First-principles data

1. Ga2TeSe [P-1], neutral Ga monovacancy (site 2 of 4), 32-atom supercell, elemental reference states: DFT-LDA (remark: doubtful: it includes the strain energy of another functional's geometry) formation energy E_f 1.91 eV